Simulation summary

Within PBEsol, diffusion of the pair of substitutional Al and a vacancy on Ti sites along the Σ3 (112)[1-10] symmetric tilt grain boundary in rock-salt TiN (remark: not checked against measurements) is found to have a point-defect segregation energy from bulk TiN (negative if exothermic) of -0.66 eV.